First-principles data

At the r2SCAN+rVV10 level, Nb3Te4 (#176) (calculated at 600 K) (remark: metallic, and in good metals electrons carry most of the heat; by r2SCAN, their part is 1.6 W/(m K) at 300 K; the lattice part leaves out scattering by electrons, so may be too high) shows a κph ∥ a of 1.1 W/m-K, a lattice thermal conductivity along the b axis of 1.1 W/m-K and a lattice thermal conductivity along the c axis of 2.4 W/m-K.

At the r2SCAN level, Sr3YIrO6 (#167) (calculated at 600 K) shows a κph ∥ a of 2.3 W/m-K, a lattice thermal conductivity along the b axis of 2.3 W/m-K and a lattice thermal conductivity along the c axis of 3.9 W/m-K.

According to r2SCAN, Ca5Si2N6 (#15) (calculated at 600 K) has a κph ∥ a of 1.8 W/m-K, a lattice thermal conductivity along the b axis of 1.4 W/m-K and a lattice thermal conductivity along the c axis of 1.6 W/m-K.

At the r2SCAN level, Mg2Rh3O8 (#12) (calculated at 600 K) shows a lattice thermal conductivity (kL) of 4.9 W/m-K, a lattice thermal conductivity κl in the absence of isotopic disorder of 4.9 W/m-K, a lattice thermal conductivity of a polycrystal with 100 nm grains of 4.0 W/m-K, a lattice thermal diffusivity αL of 1.4 mm²/s, a volumetric heat capacity at constant volume of 3.40 MJ/(m³ K) and a mode-heat-capacity-weighted average anharmonic linewidth as a percentage of frequency of 2.8.